Calculated properties

Triisobutylaluminium adsorbed on a full inhibitor layer of (dimethylamino)trimethylsilane (bound by SiMe3(NMe2) + H* → SiC3H9* + C2H7N; 2.8 per nm²) on amorphous SiO2 with 4.1 OH per nm² (1.45 nm² cell) was studied in HSE06-D3(BJ)//r²SCAN+rVV10 (remark: not checked against measurements; one patch of a glass that a learned potential made; the slab has a lower form), where its molecular adsorption energy, E(surface + molecule) − E(surface) − E(molecule) equals -0.81 eV.
Within HSE06-D3(BJ)//r²SCAN+rVV10, the reaction Hf(MeCp)2Me(OMe) → Hf(MeCp)2(OMe)* + Me* (Hf(MeCp)2Me(OMe) = methoxo(methyl)bis(methylcyclopentadienyl)hafnium) on bare amorphous HfO2 (1.19 nm² cell) (remark: not checked against measurements; one patch of a glass that a learned potential made) is found to have an energy of the adsorbed products relative to the separated reactants of -3.20 eV.
Within transition-state theory on rev-vdW-DF2//r²SCAN+rVV10, the reaction Hf(NMe2)4 → C8H23HfN4* + H* (by C-H scission; Hf(NMe2)4 = tetrakis(dimethylamido)hafnium) at a full inhibitor layer of (tert-butyl)(dimethylamino)dimethylsilane (bound by SiMe2(tBu)(NMe2) → SiC8H20N* + ½ H2; 2.0 per nm²) on bare W(110) (1.48 nm² cell, gas at 10 Pa) (remark: not checked against measurements; the inhibitors move aside, over an unknown barrier; with estimated vibrations) is found to have an Arrhenius activation energy of the surface reaction starting from the adsorbed state at 250 °C of 2.37 eV, a lg(k/s⁻¹) for the reaction starting from the adsorbed state, 250 °C of -14.3 and a log10 of the reaction probability at 250 °C of -28.5.
The reaction Hf(NMe2)4 → C8H23HfN4* + H* (by C-H scission; Hf(NMe2)4 = tetrakis(dimethylamido)hafnium) at a full inhibitor layer of p-toluidine (bound by toluidine → C7H8N* + ½ H2; 1.9 per nm²) on clean Ru(0001) surface (1.57 nm² surface unit cell, gas-phase pressure of 10 Pa) was studied in transition-state theory on r²SCAN+rVV10 (remark: not checked against measurements; an unconfirmed saddle; assumes that the H is carried off; with estimated vibrations), where its base-10 logarithm of the per-site net rate in s⁻¹ at 150 °C, assuming no competing reactions equals -11.9, its base-10 logarithm of the per-site net rate in s⁻¹ at 250 °C, assuming no competing reactions equals -10.9 and its base-10 logarithm of the per-site net rate in s⁻¹ at 350 °C, assuming no competing reactions equals -10.2.
Mo(CO)6 adsorbed on a full inhibitor layer of trimethoxy(phenyl)silane (bound by SiPh(OMe)3 → SiC8H11O2* + CH3O*; 1.1 per nm²) on clean (100)-oriented TiN surface (1.78 nm² supercell) was studied in transition-state theory on rev-vdW-DF2//r²SCAN+rVV10 (remark: not checked against measurements; with estimated vibrations), where its Arrhenius desorption activation energy of the intact molecule at 250 °C equals 0.80 eV, its lg(k<sub>des</sub>/s⁻¹), molecular desorption, T = 150 °C equals 9.3, its lg(k<sub>des</sub>/s⁻¹), molecular desorption, T = 250 °C equals 11.2 and its lg(k<sub>des</sub>/s⁻¹), molecular desorption, T = 350 °C equals 12.4.
Within rev-vdW-DF2//r²SCAN+rVV10, the reaction [C2H3O2]* + HfCp(OMe)3 → OMe* + [C2H3O2]Hf(C5H5)(OMe)2* (HfCp(OMe)3 = (cyclopentadienyl)trimethoxohafnium) at a full inhibitor layer of acetic acid (bound by AcOH → C2H3O2* + ½ H2; 6.7 per nm²) on clean Cu(111) surface (1.48 nm² supercell) (remark: not checked against measurements; a higher saddle may lie on the way; a surface atom is drawn up, over an unknown barrier; from a constrained structure, not a true saddle) is found to have an E<sub>TS</sub> relative to the separated reactants of 1.79 eV and a reaction barrier from the adsorbed state of 2.17 eV.